DFT results

| Formula | Functional | Remark | Result |
|---|---|---|---|
| glassy gallium indium tin zinc oxide (In/(Ga+In+Sn+Zn) = 0.29, Sn/(Ga+In+Sn+Zn) = 0.21, Zn/(Ga+In+Sn+Zn) = 0.19) | r2SCAN | a learned potential made the glass | static dielectric constant 13.580 |
| glassy boron germanium silicon oxide (Ge/(B+Ge+Si) = 0.34, Si/(B+Ge+Si) = 0.3) | r2SCAN+rVV10 | a learned potential made the glass; this method failed its lab check; its conductivities tend to be low | Allen-Feldman thermal conductivity at 300 K 0.562 W/m·K; thermal diffusivity at 300 K 0.332 mm²/s |
| glassy aluminum lanthanum silicon oxide (La/(Al+La+Si) = 0.26, Si/(Al+La+Si) = 0.05) | r2SCAN | a learned potential made the glass | static dielectric constant 13.355 |
| glassy Ge–As–Te–Se (21 at.% Ge, 26 at.% As, 43 at.% Te and 10 at.% Se) | r2SCAN+rVV10 | a learned potential made the glass; this method failed its lab check; its conductivities tend to be low | Allen–Feldman thermal conductivity κ_AF at T = 100 K 0.127 W/m·K; Allen–Feldman thermal conductivity κ_AF at T = 150 K 0.132 W/m·K; Allen–Feldman thermal conductivity κ_AF at T = 200 K 0.135 W/m·K; Allen–Feldman thermal conductivity κ_AF at T = 250 K 0.136 W/m·K; Allen–Feldman thermal conductivity κ_AF at T = 400 K 0.137 W/m·K; Allen–Feldman thermal conductivity κ_AF at T = 500 K 0.137 W/m·K |